formula, space group, method, remark, highest zone-center phonon [cm-1]
K2YO6Br, Fm-3m, DFT (r2SCAN), without LO-TO splitting, 739